Simulation summary

Within transition-state theory with Eckart tunneling on PBE0-D3(BJ)//ωB97X-D3(BJ), the gas-phase protolysis Ru(C2H5)Cp(CO)2 + PH3 → Ru(PH2)Cp(CO)2 + C2H6 (remark: the same calculation in ωB97M-V missed its lab check on rates; part of the path wasn't followed, so the barrier may be higher) is found to have a log10(k∞/cm³ molecule⁻¹ s⁻¹) at 100 °C of -37.8, a log10(k∞/cm³ molecule⁻¹ s⁻¹) at 200 °C of -32.7, a log10(k∞/cm³ molecule⁻¹ s⁻¹) at 300 °C of -29.3 and a log10(k∞/cm³ molecule⁻¹ s⁻¹) at 400 °C of -26.9.
Within RPBE on rescaled r2SCAN geometries, a suspended (10-10)-oriented film, 0.78 nm in thickness, of TaSi2 [No. 180] (11 atomic planes thick, silicon outermost on each side, initially 0.66 Å from the silicon plane beneath, conduction along [0001] at 300 K) (remark: not checked against measurements) is found to have a ballistic-limit G/W of 3.46 G₀/nm, a ballistic conductance per unit cross-sectional area of 0.340 ×10¹⁵ S/m², a ballistic conductance per unit area normalised by its bulk value of 1.02 and a conductivity normalised by its bulk value at the same constant τ of 0.551.
Within harmonic transition-state theory on r2SCAN+rVV10//rev-vdW-DF2, the reaction Mo(PhEt)2* → Mo(PhEt)* + PhEt* on Mo(110) precovered with 4.6 H per nm² (1.75 nm² cell, PhEt: ethylbenzene) (remark: the same calculation in rev-vdW-DF2 missed its lab check on clean surfaces' barriers; the path may rise further; only an estimate, as no saddle converged; may be too fast, as any rise to the separated fragments isn't counted) is found to have a log10 k_fwd (s⁻¹) at 200 °C of -0.4, a log10 k_fwd (s⁻¹) at 300 °C of 1.8 and a log10 k_fwd (s⁻¹) at 400 °C of 3.3.
Within harmonic transition-state theory on rev-vdW-DF2, splitting of Hf(NH2)F4* into HfF4* + NH2* on the mixed hafnium/nitrogen-terminated HfN(100) surface (remark: this method missed its lab check on barriers) is found to have a log10 k_fwd (s⁻¹) at 200 °C of -1.3, a log10 k_fwd (s⁻¹) at 300 °C of 1.1, a log10 k_fwd (s⁻¹) at 400 °C of 2.9 and a common logarithm of the rate constant of the back reaction in s⁻¹ per site, at 300 °C and unit coverages of 10.4.